{"formula": "monoclinic CdSSnTe", "sg": "Cm", "xc": "DFT (PBEsol)", "conduction-band effective mass [m_0]": 0.41}
{"formula": "Ga2Se2Te", "sg": "R-3m", "case": "-0.5% biaxial strain in the (0001) plane", "xc": "rVV10", "remark": "without LO-TO splitting", "highest Γ-point phonon frequency [1/cm]": 216}
{"formula": "rhombohedral HgPb3STe3", "sg": "R3m", "xc": "hybrid DFT (HSE06)", "computed band gap E_g [eV]": 1.15}
{"formula": "tetragonal O2Sb2Te", "sg": "I4/mmm", "xc": "DFT (r2SCAN)", "E_f [eV per atom]": -0.77}
{"formula": "monoclinic BeCdTe4Zn2", "sg": "Cm", "xc": "PET-OMat-S (machine-learned potential)", "average volume per atom [Å^3/atom]": 29.3}
{"formula": "monoclinic MgS5SeSr5", "sg": "Cm", "xc": "hybrid DFT (HSE06)", "remark": "doubtful: it includes the strain energy of another functional's geometry", "ΔH_mix relative to Sr5MgS6 (C2/m) and Sr5MgSe6 (C2/m) [meV atom⁻¹]": 3.728}
{"formula": "ZnSb2", "sg": "Pna21", "xc": "hybrid DFT (HSE06)", "computed band gap E_g [eV]": 1.28}
{"formula": "cubic AsZr3", "sg": "Pm-3n", "xc": "optPBE-vdW", "average volume per atom [Å^3/atom]": 20.7}
{"formula": "cubic PdSbTa6", "sg": "Pm-3", "xc": "hybrid DFT (HSE06)", "electronic density of states near the Fermi level (within about 0.2 eV) [states/eV per atom]": 1.113}
{"formula": "hexagonal Al3Mo2Ru", "sg": "P63/mmc", "xc": "DFT (PBEsol)", "lowest optical phonon frequency at Γ (imaginary shown as negative) [1/cm]": 93.43, "ρ_ph(300 K) in the ab plane [μΩ·cm]": 50.35, "c-axis ρ_e-ph at 300 K [μΩ·cm]": 30.58, "electron-phonon coupling constant λ": 0.398, "electron mean free path (EMFP) at 300 K [nm]": 4.015}
{"formula": "MgTi2W", "sg": "P4/mmm", "xc": "DFT (r2SCAN)", "electronic density of states near the Fermi level (within about 0.2 eV) [states/eV per atom]": 0.931, "Fermi velocity averaged over the Fermi surface [10⁵ m/s]": 2.682}
{"formula": "hexagonal CsIn2RbSe4", "sg": "P-6m2", "xc": "PET-OMAD-S (machine-learned potential)", "average volume per atom [Å^3/atom]": 28.9}
{"formula": "monoclinic Cu4GeMg2S8Si", "sg": "Pm", "xc": "DFT (PBEsol)", "polycrystalline shear wave velocity [km s⁻¹]": 2.789, "θ_D^el [K]": 351.9}
{"formula": "tetragonal CaGaHf", "sg": "P4/nmm", "xc": "hybrid DFT (HSE06)", "E_f [eV per atom]": -0.26}
{"formula": "face-centered cubic elemental ruthenium", "xc": "PBEsol+DMFT", "computed band gap E_g [eV]": 0.00, "experiment": "Ru (phase not stated): band gap = 0 eV (a metal, no gap)"}
{"formula": "tetragonal CuTaN2 (copper tantalum nitride)", "sg": "P4/mmm", "xc": "AM05+SOC", "electronic density of states near the Fermi level (within about 0.2 eV) [states/eV per atom]": 0.409, "Fermi velocity averaged over the Fermi surface [10⁵ m/s]": 5.712}